Q: What does HSE give for a single O vacancy in the near-interface region of an amorphous Al2O3/(-201)-oriented β-Ga2O3 structure (layer: amorphous Al2O3, distance from interface 2: 3.4 Å, bonded atoms: 3 Al) (remark: one site in one model; a metastable level; this method missed its lab check)?
A: The (+1/0) CTL referenced to the VBM of β-Ga2O3 is 3.75 eV, the transition level below conduction band of β-Ga2O3 (+1/0) is 0.44 eV, the defect level (+1/0) above E_V of a-Al2O3 is 3.04 eV and the energy from the +1/0 transition level up to the amorphous Al2O3 CBM is 2.40 eV.